Computed values

ULiK2Br6 (space group Fm-3m) / r2SCAN+U / NV (300 K) 1.4e+21 cm^-3 / separation of the two highest valence bands in the VBM spin channel 0.00 eV / separation of the valence-band edges of the two spin channels 2.40 eV
NiK2Cl5 (space group I4mm) / r2SCAN+U+rVV10 / NV (300 K) 2.6e+20 cm^-3 / separation of the two highest valence bands in the VBM spin channel 0.00 eV / separation of the valence-band edges of the two spin channels 0.13 eV
V4MgO8 (space group Pm) / r2SCAN+U / NV (300 K) 2.4e+20 cm^-3 / separation of the two highest valence bands in the VBM spin channel 0.09 eV / separation of the valence-band edges of the two spin channels 2.38 eV
V3O5F (space group Amm2) / r2SCAN+U / NV (300 K) 1.5e+20 cm^-3 / separation of the two highest valence bands in the VBM spin channel 0.20 eV / separation of the valence-band edges of the two spin channels 1.70 eV
VScLa2S6 (space group P2_1/c) / r2SCAN / NV (300 K) 3.8e+19 cm^-3 / separation of the two highest valence bands in the VBM spin channel 0.13 eV / separation of the valence-band edges of the two spin channels 0.54 eV
RuIn3K3O8 (space group R-3m) / r2SCAN / NV (300 K) 8.6e+20 cm^-3 / separation of the two highest valence bands in the VBM spin channel 1.87 eV / separation of the valence-band edges of the two spin channels 0.65 eV
Mn3Cu2O8 (space group C2/m) / r2SCAN+U / NV (300 K) 7.2e+20 cm^-3 / separation of the two highest valence bands in the VBM spin channel 0.13 eV / separation of the valence-band edges of the two spin channels 0.42 eV
KNa2MnBr6 (space group P1) / r2SCAN+U+rVV10 / NV (300 K) 6.5e+20 cm^-3 / separation of the two highest valence bands in the VBM spin channel 0.21 eV / separation of the valence-band edges of the two spin channels 0.23 eV
C7H12ClCuN5O6 (space group P-1) / r2SCAN+rVV10 / NV (300 K) 1.1e+21 cm^-3 / separation of the two highest valence bands in the VBM spin channel 0.00 eV / separation of the valence-band edges of the two spin channels 0.22 eV
LiCu2BP2O10H2 (space group C2/c) / r2SCAN / NV (300 K) 1.7e+20 cm^-3 / separation of the two highest valence bands in the VBM spin channel 0.00 eV / separation of the valence-band edges of the two spin channels 0.29 eV
C10H14Cu2N4O8 (space group P-1) / r2SCAN+rVV10 / NV (300 K) 6.2e+20 cm^-3 / separation of the two highest valence bands in the VBM spin channel 0.16 eV / separation of the valence-band edges of the two spin channels 0.12 eV
C17H11CoN3O4 (space group Pc) / r2SCAN+rVV10 / NV (300 K) 1.2e+21 cm^-3 / separation of the two highest valence bands in the VBM spin channel 0.00 eV / separation of the valence-band edges of the two spin channels 0.12 eV
Mo3SCl7 (space group P3m1) / r2SCAN+U+rVV10 / NV (300 K) 3.3e+19 cm^-3 / separation of the two highest valence bands in the VBM spin channel 0.25 eV / separation of the valence-band edges of the two spin channels 0.39 eV
YMn3B4O12 (space group R3) / r2SCAN+U / NV (300 K) 4.1e+20 cm^-3 / separation of the two highest valence bands in the VBM spin channel 0.05 eV / separation of the valence-band edges of the two spin channels 1.09 eV
VUSe3 (space group Pnma) / r2SCAN / NV (300 K) 9.1e+19 cm^-3 / separation of the two highest valence bands in the VBM spin channel 0.00 eV / separation of the valence-band edges of the two spin channels 0.53 eV
C4H14F2N2O10P2U2 (space group P-1) / r2SCAN+rVV10 / NV (300 K) 1.1e+21 cm^-3 / energy separation between the two highest valence bands 0.00 eV
V5NaS8 (space group Cm) / r2SCAN / NV (300 K) 1e+20 cm^-3 / separation of the two highest valence bands in the VBM spin channel 0.02 eV / separation of the valence-band edges of the two spin channels 0.03 eV
VPuKO5 (space group C2/c) / r2SCAN / NV (300 K) 9.4e+20 cm^-3 / separation of the two highest valence bands in the VBM spin channel 0.23 eV / separation of the valence-band edges of the two spin channels 1.75 eV
Li2PuCl6 (space group P42/mnm) / r2SCAN / NV (300 K) 2.8e+20 cm^-3 / separation of the two highest valence bands in the VBM spin channel 0.00 eV / separation of the valence-band edges of the two spin channels 0.31 eV
Gd4Cr4O11 (space group P1) / r2SCAN+U / NV (300 K) 3.3e+20 cm^-3 / separation of the two highest valence bands in the VBM spin channel 0.82 eV / separation of the valence-band edges of the two spin channels 0.07 eV
V3PaO6 (space group R3) / r2SCAN+U / NV (300 K) 4.3e+20 cm^-3 / separation of the two highest valence bands in the VBM spin channel 0.00 eV / separation of the valence-band edges of the two spin channels 0.05 eV
NiBiO3 (space group R3) / r2SCAN+U / NV (300 K) 2.9e+20 cm^-3 / separation of the two highest valence bands in the VBM spin channel 0.66 eV / separation of the valence-band edges of the two spin channels 0.12 eV
RbCdTiCl6 (space group Cc) / r2SCAN+U+rVV10 / NV (300 K) 5.3e+20 cm^-3 / separation of the two highest valence bands in the VBM spin channel 0.00 eV / separation of the valence-band edges of the two spin channels 1.63 eV
Rb2HgAcF8 (space group P-1) / r2SCAN / NV (300 K) 1.1e+21 cm^-3 / separation of the two highest valence bands in the VBM spin channel 0.24 eV / separation of the valence-band edges of the two spin channels 0.21 eV
V4SrO8 (space group C2/m) / r2SCAN+U / NV (300 K) 7.3e+19 cm^-3 / separation of the two highest valence bands in the VBM spin channel 0.25 eV / separation of the valence-band edges of the two spin channels 2.43 eV
CaCu3Ga2Ru2O12 (space group Pn-3) / r2SCAN / NV (300 K) 4e+19 cm^-3 / separation of the two highest valence bands in the VBM spin channel 0.00 eV / separation of the valence-band edges of the two spin channels 0.09 eV
AmCaBa2O6 (space group P2_1/c) / r2SCAN / NV (300 K) 6.4e+20 cm^-3 / separation of the two highest valence bands in the VBM spin channel 0.00 eV / separation of the valence-band edges of the two spin channels 0.76 eV
glaserite-type V2YbK3O8 / r2SCAN / NV (300 K) 1.4e+21 cm^-3 / separation of the two highest valence bands in the VBM spin channel 0.00 eV / separation of the valence-band edges of the two spin channels 0.38 eV
C20H22Cl2CuN2O2 (space group P-1) / r2SCAN+rVV10 / NV (300 K) 1.6e+20 cm^-3 / separation of the two highest valence bands in the VBM spin channel 0.12 eV / separation of the valence-band edges of the two spin channels 0.08 eV
Cs2NaMo3F12 (space group R-3m) / r2SCAN+U / NV (300 K) 7e+20 cm^-3 / separation of the two highest valence bands in the VBM spin channel 0.00 eV
TiTl2KBr6 (space group P-1) / r2SCAN+U+rVV10 / NV (300 K) 8.2e+19 cm^-3 / separation of the two highest valence bands in the VBM spin channel 0.94 eV / separation of the valence-band edges of the two spin channels 0.95 eV
MnFe3Cr2P6O24 (space group P1) / r2SCAN+U / NV (300 K) 4.2e+20 cm^-3 / separation of the two highest valence bands in the VBM spin channel 0.69 eV / separation of the valence-band edges of the two spin channels 0.73 eV